First-principles data

4H-SiC, $\mathrm{C_{i}}$-$\mathrm{Mg_{Si}}$ complex, Si k-site, spin moment 1 μB at q = +1, 0 μB at q = 0, not the ground-state structure at q = 0 but a metastable one by r²SCAN (remark: it has rearranged away from the named sites; such energies were too low in their lab check) -> vertical transition energy for radiative electron capture, initial charge state +1 1.15 eV, vertical photoionisation energy for electron release from charge state 0 2.57 eV, vertical photoionization energy for hole emission from charge state +1 1.45 eV